First-principles data

Crystal; Functional; Remark; d_min(adatom–Co) at the saddle point of the lowest-energy hopping path [Å]; Saddle-point height over the outermost atom of the clean surface, lowest-energy hopping path [Å]; Bader charge at the transition state of the lowest-barrier hop [e]; abs(μ_spin) on the adatom (Hirshfeld, easiest-hop saddle) [Bohr magnetons]
a single Co adatom on Co(0001) with In in a quarter of its top layer; RPBE; the added element's arrangement is assumed; 2.15; 0.97; 0.03; 1.93